Crystal & System & Theory & Isotropic part of the beryllium-9 hyperfine coupling tensor [MHz] & ⁹Be anisotropic hyperfine parameter b (A∥ = a + 2b) [MHz] & C$_Q$(⁹Be) [MHz] & Voronoi spin population of the atom [electrons] \\
\hline
wurtzite GaN & nearest-neighbor Mn$_\text{Ga}$–Be$_\text{i}$ pair, charge +2, spin 2, about Cs symmetry, nucleus: Be with 3 N at 1.64 to 1.68 Å and 6 Ga at 2.24 to 2.61 Å, part of the defect, 3.84 Å from the atom with the most spin & PBEsol on HSE06 geometries & -1.50 & -0.25 & 1.72 & 0.016 \\